Formula & Space group & Theory & Result \\
\hline
Co4Sn5 & P21/m & r2SCAN meta-GGA & calculated energy gap 0.0 eV \\
Sr3Hf2TiO9 & P-3m1 & r2SCAN meta-GGA & B/G 1.76; longitudinal elastic wave velocity (v_l) 6.81 km/s; shear wave velocity 3.87 km/s; average sound velocity 4.30 km/s; Debye temperature (Θ_D) 541 K; κ_L,min 1.4 W/m-K \\
Sr3Pd2Ag7 & R-3m & r2SCAN meta-GGA & calculated energy gap 0.0 eV \\
CuGa2Se3Br & Cm & r2SCAN + SOC & E_g (r2SCAN+SOC) 0.86 eV \\